First-principles data

At the r2SCAN meta-GGA level, Hf2GaN [R3m] shows a formation energy of -1.19 eV/atom.
At the DFT-LDA level, AlGaPBi [Cc, #9] shows a formation energy of -0.21 eV/atom.
At the r2SCAN meta-GGA level, HgSn₄SeTe₄ [I4mm, #107] shows a formation energy of -0.24 eV/atom.
At the r2SCAN+D3(BJ)-ATM level, LaAuZnSb₂ [P3m1, #156] shows a formation energy of -0.68 eV/atom.